According to rev-vdW-DF2//r2SCAN+rVV10, the reaction MoO2Cl2 → MoO2Cl* + Cl* at a full inhibitor layer of acetylacetone (enol) (bound by Hacac → C5H7O2* + ½ H2; 2.5 per nm²) on clean ruthenium (0001) surface (1.57 nm² surface unit cell) (remark: not checked against measurements; other bonds change too) has an energy of the adsorbed products relative to the separated reactants of -0.63 eV.
According to optB88-vdW//rev-vdW-DF2, the bond scission of adsorbed AlHCl that gives AlCl* and H* on molybdenum (110) (remark: this method puts whole depositions too far uphill) has a reaction energy with each species adsorbed separately of -0.18 eV.
According to optB88-vdW//r2SCAN+rVV10, the reaction Ru(tmm)(CO)3 → C7H5O3Ru* + H* (by C-H scission; Ru(tmm)(CO)3 = tricarbonyl(trimethylenemethane)ruthenium) at a full inhibitor layer of aniline (bound by aniline → C6H6N* + ½ H2; 2.0 per nm²) on bare W(110) (1.48 nm² cell) (remark: not checked against measurements; no path to this product was searched) has an energy of the adsorbed products relative to the separated reactants of -1.76 eV.
At the r2SCAN+rVV10 level, the etch step (*Ge)2(*SiCl)GeCl + H(g) → (*Ge)(*SiCl)GeHCl + *Ge• (H• breaking the Ge-Ge back bond) on Si0.5Ge0.5(100)-(2×1), with one Cl on each dimer atom (at a site with one Ge that starts bonded to Cl at 2.16, Ge at 2.44, Ge at 2.45 and Si at 2.47 Å, whose 2.45 Å bond breaks, 1.22 nm² cell) (remark: not checked against measurements; one random arrangement of the alloy) shows an energy of reaction (infinitely separated reactants to product) of -0.97 eV and a relative energy of the product at the best site found (separated reactants as zero) of -1.02 eV.